Simulation summary

## rhombohedral Mn17S18 (R-3m, No. 166)
r²SCAN results
mean Bader basin volume (Mn): 10.8 Å³
mean Bader basin volume (S): 23.1 Å³

## orthorhombic Ca3Pt2Zn9 (Immm, No. 71)
r²SCAN results
states at Fermi level with spin-orbit coupling: 0.38 per eV per atom
cohesive energy with spin-orbit coupling: 2.58 eV/atom

## Ag5TeO5 (C2/m)
r²SCAN results
magnetic moment: 0.00 μB per atom

## orthorhombic MoRh2Ir (Cmcm, No. 63)
r²SCAN results
mean Bader charge (Mo): 1.10 e
mean Bader charge (Rh): -0.26 e
mean Bader charge (Ir): -0.57 e

## orthorhombic La2SbS5 (Pbam, No. 55), 121Sb Mössbauer spectrum
r²SCAN results
isomer shift against InSb (Sb): -4.38 mm/s
quadrupole coupling (Sb): 0.41 mm/s
field gradient Vzz (Sb): -0.94 ×10²¹ V/m²
field gradient's asymmetry (Sb): 0.65

## hexagonal Sc4GaC2Bi (P-6m2, No. 187)
r²SCAN results
mean interband ε2 from 800 to 2500 nm: 21

## orthorhombic Cs4AuI3 (Cmmm, No. 65)
HSE results
calculated least direct gap: 4.04 eV
calculated band gap with spin-orbit coupling: 3.94 eV
calculated least direct gap with spin-orbit coupling: 3.99 eV

## trigonal KLiReBr6 (P-31c, No. 163)
r²SCAN+rVV10 results
hole mass (in the ab plane): 6.2 m_e
hole mass (along c): 26 m_e